Simulation summary

- BiIn2SbTe6 [Cm], +2.25% shear, axes [100] and [010]: OFR2 computed Eg 0.00 eV
- L12 YPd3 [Pm-3m]: GGA-PBEsol computed Eg 0.00 eV [measured: band gap 0 eV (a metal, no gap)]
- InAl6P7 [R3m]: HSE03 computed Eg 1.52 eV
- GaAl2As3 [I-4m2]: WC computed Eg 1.27 eV
- MgLa2 [C2/c]: optB88-vdW computed Eg 0.00 eV
- ordered Cd2PbSe1.5S0.5Te [C2]: PBE0-1/3 computed Eg 2.66 eV
- TiNbZn [Imm2]: rMS-RPBEl computed Eg 0.00 eV
- ZrS2 [R-3m], (0001) biaxial strain, ε = +3%: r²SCAN0 computed Eg 2.57 eV [measured: unstrained ZrS2 (P-3m1): band gap 1.82 eV]
- MnHfBr6 [R-3], on the lattice of MnPtBr6: HISS computed Eg 4.14 eV
- ordered Si0.5Ge0.5 [P-4m2], +3% strain along [100], no Poisson relaxation: r²SCAN computed Eg 0.41 eV [measured: Si0.5Ge0.5 (alloy, amorphous): optical gap 1.45 eV (film, hydrogenated a-Si,Ge:H, about 50 at.% Ge, glow discharge, Tauc plot)]
- AlIn3Ge2S2 [C2], on the lattice of AlIn3Si2S2: evGW@r²SCAN computed Eg 1.35 eV
- MgYNi2Ga2 [C2/m]: HSE computed Eg 0.00 eV